Computed values

IrAl [Pm-3m], free-standing wire, 1.53 nm across and running along [110],, 58 atoms per unit cell, composition Al<sub>29</sub>Ir<sub>29</sub>
functional: PBEsol on rescaled r²SCAN geometries
remark: functionals differ widely on its moments; its moments gain little, and may vanish with more k-points
maximum atomic magnetic moment: 0.00 μB

Ru [P6<sub>3</sub>/mmc], free-standing wire, 0.61 nm across and running along [10-10],, 10 atoms per unit cell
functional: PBEsol on rescaled r²SCAN geometries
remark: functionals differ widely on its moments
maximum atomic magnetic moment: 0.40 μB
lowest site magnetic moment (largest moment taken as positive): -0.01 μB
signed sum of atomic magnetic moments in the 10-atom cell: 1.58 μB

TaAs [I4<sub>1</sub>md], free-standing (112) slab, 1.12 nm thick,, 10 atomic planes, top and bottom surfaces differ, upper one terminated by Ta
functional: PBEsol on rescaled r²SCAN geometries
remark: functionals differ widely on its moments
maximum atomic magnetic moment: 0.00 μB

TiN [Fm-3m], free-standing wire, 0.49 nm across and running along [110],, 6 atoms per unit cell, composition Ti<sub>3</sub>N<sub>3</sub>
functional: r2SCAN
remark: magnetic here, unlike the bulk, perhaps spuriously
maximum atomic magnetic moment: 0.50 μB
lowest site magnetic moment (largest moment taken as positive): -0.04 μB
signed sum of atomic magnetic moments in the 6-atom cell: 0.95 μB

MoP [P-6m2], free-standing (11-20) slab, 1.13 nm thick,, 7 monolayers
functional: r2SCAN
remark: magnetic here, unlike the bulk, perhaps spuriously; functionals differ widely on its moments
maximum atomic magnetic moment: 1.39 μB
lowest site magnetic moment (largest moment taken as positive): -0.03 μB
signed sum of atomic magnetic moments in the 14-atom cell: 3.01 μB

Rh [Fm-3m], free-standing (110) slab, 0.67 nm thick,, 5 monolayers
functional: RPBE on rescaled r²SCAN geometries
remark: functionals differ widely on its moments
maximum atomic magnetic moment: 0.20 μB
lowest site magnetic moment (largest moment taken as positive): 0.02 μB
signed sum of atomic magnetic moments in the 5-atom cell: 0.74 μB

CoSi [P2<sub>1</sub>3], free-standing (111) slab, 0.76 nm thick,, 12-atomic-layer slab, asymmetrically terminated, top ending in Co and truncated 0.71 Å above the next Si layer
functional: r2SCAN
remark: magnetic here, unlike the bulk, perhaps spuriously; functionals differ widely on its moments
maximum atomic magnetic moment: 0.84 μB
lowest site magnetic moment (largest moment taken as positive): -0.66 μB
signed sum of atomic magnetic moments in the 24-atom cell: 7.15 μB

Os [P63/mmc], free-standing 0.22 nm thick (0001) film, 1 atomic layer
functional: r2SCAN
remark: the relaxation wasn't fully converged; magnetic here, unlike the bulk, perhaps spuriously; functionals differ widely on its moments; a lower magnetic state may have been missed
maximum atomic magnetic moment: 1.54 μB
signed sum of atomic magnetic moments in the 1-atom cell: 1.54 μB

RuSi [Pm-3m], free-standing (110) slab, 0.21 nm thick,, 1 monolayer
functional: RPBE on rescaled r²SCAN geometries
maximum atomic magnetic moment: 1.04 μB
lowest site magnetic moment (largest moment taken as positive): -0.04 μB
signed sum of atomic magnetic moments in the 2-atom cell: 1.00 μB

CoAl [Pm-3m], free-standing 1.27 nm thick (100) film, 9 atomic layers, both faces Al-terminated
functional: PBEsol
maximum atomic magnetic moment: 0.49 μB
lowest site magnetic moment (largest moment taken as positive): 0.00 μB
signed sum of atomic magnetic moments in the 9-atom cell: 1.30 μB

Co [Fm-3m], free-standing (100) slab, 1.73 nm thick,, 10 monolayers
functional: r²SCAN on rescaled PBEsol geometries
maximum atomic magnetic moment: 1.98 μB
lowest site magnetic moment (largest moment taken as positive): 1.84 μB
signed sum of atomic magnetic moments in the 10-atom cell: 18.94 μB

VSi<sub>2</sub> [P6<sub>2</sub>22], free-standing wire, 0.65 nm across and running along [2-1-10],, 12 atoms per unit cell, composition V<sub>4</sub>Si<sub>8</sub>
functional: PBEsol on rescaled r²SCAN geometries
remark: partly reconstructed from the ideal cut; functionals differ widely on its moments
maximum atomic magnetic moment: 0.61 μB
lowest site magnetic moment (largest moment taken as positive): -0.48 μB
signed sum of atomic magnetic moments in the 12-atom cell: 0.13 μB

Ta [Im-3m], free-standing (111) slab, 0.67 nm thick,, 7 monolayers
functional: PBEsol on rescaled r²SCAN geometries
remark: functionals differ widely on its moments
maximum atomic magnetic moment: 0.00 μB

Nb [Im-3m], free-standing 1.34 nm diameter [110] nanowire, 36 atoms per repeat
functional: PBEsol on rescaled r²SCAN geometries
remark: functionals differ widely on its moments
maximum atomic magnetic moment: 0.00 μB

WC [P-6m2], free-standing 1.19 nm diameter [10-10] nanowire, 54 atoms per repeat, as W27C27
functional: PBEsol on rescaled r²SCAN geometries
maximum atomic magnetic moment: 0.11 μB
lowest site magnetic moment (largest moment taken as positive): 0.00 μB
signed sum of atomic magnetic moments in the 54-atom cell: 0.39 μB

TaN [P-6m2], free-standing 0.43 nm thick (0001) film, 3 atomic layers, both faces Ta-terminated
functional: r2SCAN
remark: magnetic here, unlike the bulk, perhaps spuriously; functionals differ widely on its moments
maximum atomic magnetic moment: 0.13 μB
lowest site magnetic moment (largest moment taken as positive): 0.00 μB
signed sum of atomic magnetic moments in the 3-atom cell: 0.26 μB

Si [Fd-3m], (100) cleavage with As replacing Si atoms at the fracture plane, 1.69 As atoms/nm² (1 per 4 primitive surface cells), charge-neutral supercell, cleaved between atomic layers 1.36 Å apart
functional: r2SCAN
maximum local magnetic moment at a rigid opening of 1.4 Å: 0.07 μB
maximum local magnetic moment at a rigid opening of 2.2 Å: 0.17 μB
largest local moment μ<sub>max</sub> in the unrelaxed, widely separated halves: 0.23 μB

TiSi<sub>2</sub> [Fddd], free-standing (001) slab, 1.07 nm thick,, thickness of 5 atomic layers, lattice parameters ordered a < b < c
functional: RPBE on rescaled r²SCAN geometries
remark: functionals differ widely on its moments
maximum atomic magnetic moment: 0.00 μB

TiAl [P4/mmm], free-standing (111) slab, 0.69 nm thick,, 3-atomic-layer film, indexed in the four-atom cell setting
functional: RPBE on rescaled r²SCAN geometries
remark: functionals differ widely on its moments
maximum atomic magnetic moment: 0.71 μB
lowest site magnetic moment (largest moment taken as positive): -0.01 μB
signed sum of atomic magnetic moments in the 6-atom cell: 1.59 μB

RuAl [Pm-3m], free-standing wire, 1.56 nm across and running along [111],, 74 atoms per unit cell, composition Al<sub>37</sub>Ru<sub>37</sub>
functional: PBEsol on rescaled r²SCAN geometries
remark: functionals differ widely on its moments
maximum atomic magnetic moment: 0.00 μB

NiAl [Pm-3m], free-standing wire, 0.56 nm across and running along [100],, 6 atoms per unit cell, composition Al<sub>3</sub>Ni<sub>3</sub>
functional: r2SCAN
remark: magnetic here, unlike the bulk, perhaps spuriously; functionals differ widely on its moments; its moments gain little, and may vanish with more k-points
maximum atomic magnetic moment: 0.40 μB
lowest site magnetic moment (largest moment taken as positive): 0.00 μB
signed sum of atomic magnetic moments in the 6-atom cell: 0.90 μB

RhAl [Pm-3m], free-standing (110) slab, 0.63 nm thick,, 3 atomic planes, ordered array of 8 N adatoms per nm² on the upper surface
functional: r2SCAN
remark: magnetic here, unlike the bulk, perhaps spuriously; functionals differ widely on its moments; the adsorbed layer is unstable against desorbing as molecules
maximum atomic magnetic moment: 0.21 μB
lowest site magnetic moment (largest moment taken as positive): -0.01 μB
signed sum of atomic magnetic moments in the 7-atom cell: 0.31 μB

NbP [I4<sub>1</sub>md], free-standing (112) slab, 0.66 nm thick,, 6 atomic planes, top and bottom surfaces differ, upper one terminated by Nb
functional: RPBE on rescaled r²SCAN geometries
remark: functionals differ widely on its moments
maximum atomic magnetic moment: 0.41 μB
lowest site magnetic moment (largest moment taken as positive): -0.01 μB
signed sum of atomic magnetic moments in the 12-atom cell: 1.20 μB

Si3N4 [P63/m], cleavage through a sheet of interstitial H in the (10-10) plane, β-Si3N4-type structure, 9.06 H per nm² or 2 per primitive cell of the plane, neutral cell, cut between atomic planes 1.24 Å apart, with Si outermost on both sides
functional: r2SCAN
maximum local magnetic moment at a rigid opening of 1.4 Å: 0.41 μB
maximum local magnetic moment at a rigid opening of 2.2 Å: 0.52 μB
largest local moment μ<sub>max</sub> in the unrelaxed, widely separated halves: 0.57 μB

TaP [I4<sub>1</sub>md], free-standing (001) slab, 0.57 nm thick,, 4 atomic planes, top and bottom surfaces differ, upper one terminated by Ta
functional: PBEsol on rescaled r²SCAN geometries
remark: functionals differ widely on its moments
maximum atomic magnetic moment: 0.27 μB
lowest site magnetic moment (largest moment taken as positive): 0.00 μB
signed sum of atomic magnetic moments in the 4-atom cell: 0.31 μB

Mo [Im-3m], free-standing wire, 1.04 nm across and running along [110],, 24 atoms per unit cell
functional: RPBE on rescaled r²SCAN geometries
maximum atomic magnetic moment: 0.13 μB
lowest site magnetic moment (largest moment taken as positive): -0.01 μB
signed sum of atomic magnetic moments in the 24-atom cell: 0.56 μB

IrSi [Pnma], free-standing wire, 0.62 nm across and running along [100],, 12 atoms per unit cell, composition Ir<sub>6</sub>Si<sub>6</sub>
functional: PBEsol on rescaled r²SCAN geometries
remark: functionals differ widely on its moments
maximum atomic magnetic moment: 0.18 μB
lowest site magnetic moment (largest moment taken as positive): 0.00 μB
signed sum of atomic magnetic moments in the 12-atom cell: 0.50 μB

Pt [Fm-3m], free-standing wire, 0.58 nm across and running along [111],, 12 atoms per unit cell
functional: PBEsol
remark: its moments gain little, and may vanish with more k-points
maximum atomic magnetic moment: 0.34 μB
lowest site magnetic moment (largest moment taken as positive): 0.25 μB
signed sum of atomic magnetic moments in the 12-atom cell: 3.78 μB

CoSi<sub>2</sub> [Fm-3m], free-standing wire, 0.6 nm across and running along [100],, 12 atoms per unit cell, composition Co<sub>4</sub>Si<sub>8</sub>
functional: PBEsol on rescaled r²SCAN geometries
remark: partly reconstructed from the ideal cut
maximum atomic magnetic moment: 0.67 μB
lowest site magnetic moment (largest moment taken as positive): -0.01 μB
signed sum of atomic magnetic moments in the 12-atom cell: 1.03 μB

ZrB<sub>2</sub> [P6/mmm], cleavage fracture on (0001) planes, isostructural with AlB<sub>2</sub>, split between atomic planes initially 1.78 Å apart, exposing Zr on one face and B on the opposite face
functional: r2SCAN
remark: r2SCAN probably overstates the clean faces' magnetism
maximum local magnetic moment at a rigid opening of 1.9 Å: 0.15 μB
maximum local magnetic moment at a rigid opening of 2.6 Å: 0.36 μB
maximum local magnetic moment at a rigid opening of 3.6 Å: 0.39 μB
largest local moment μ<sub>max</sub> in the unrelaxed, widely separated halves: 0.37 μB

Mo<sub>3</sub>Al [Pm-3n], free-standing wire, 0.42 nm across and running along [111],, 8 atoms per unit cell, composition Al<sub>2</sub>Mo<sub>6</sub>
functional: PBEsol on rescaled r²SCAN geometries
remark: partly reconstructed from the ideal cut; functionals differ widely on its moments; its moments gain little, and may vanish with more k-points
maximum atomic magnetic moment: 0.10 μB
lowest site magnetic moment (largest moment taken as positive): -0.03 μB
signed sum of atomic magnetic moments in the 8-atom cell: 0.05 μB

WSi<sub>2</sub> [I4/mmm], free-standing wire, 1.26 nm across and running along [110],, 42 atoms per unit cell, composition W<sub>14</sub>Si<sub>28</sub>
functional: RPBE on rescaled r²SCAN geometries
remark: functionals differ widely on its moments; its moments gain little, and may vanish with more k-points
maximum atomic magnetic moment: 0.27 μB
lowest site magnetic moment (largest moment taken as positive): -0.01 μB
signed sum of atomic magnetic moments in the 42-atom cell: 0.48 μB